First-principles data

When a (100)-oriented GeSiO4 surface [Pmn21] (4.2-Å-thick slab) is calculated with DFT-PBEsol, the electron affinity is 6.9 eV.